Simulation summary

## Sc(OCN)(OH)2 [Ima2, no. 46]
HSE06 results
calculated Eg: 5.22 eV